With TASK, we obtain for a dangling bond of As3≡Ga• type near the In0.5Ga0.5As(110)/Al2O3 interface (d = 0.8 Å from interface 2 into In0.5Ga0.5As, lower In0.5Ga0.5As(110)/Al2O3 interface) (remark: one site in one model; shallow levels aren't counted) a stable charge across the gap of In0.5Ga0.5As of 1 e.